{"formula": "underdense amorphous InGaZnO4 of density 5.53 g/cm³", "case": "O atom (bonded to 1 In and 2 Ga; 2.70 Å from the defect) at an O vacancy (charge 0; the missing O was bonded to 2 In and 1 Ga; nearest metals Ga at 1.8 Å, In at 1.8 Å, In at 2.7 Å, Ga at 2.9 Å and Zn at 3.3 Å)", "xc": "r²SCAN", "remark": "not checked against measurements; a learned potential made the glass; with the core hole its sign may differ", "initial-state chemical shift of the O 1s binding energy from its mean in the defect-free film [eV]": 0.01, "O 1s binding energy shift in the initial-state approximation, relative to the same atom without the defect [eV]": 0.35}